First-principles data

Formula; System; Method; Remark; ⟨d⟩ of the stretching bonds [angstrom]
Si(001)-2×1 with adsorbed H on all spectator sites; band of the symmetric Si-H stretch of SiH3 bonded to Ge (one mode per cell) at the reacting site after the step SiH3CH3(g) → SiH3* + CH3* (at the two atoms of one dimer (bare Ge and bare Ge)), 2.4 nm² per periodic cell; PBEsol; the product may have lower forms; 1.499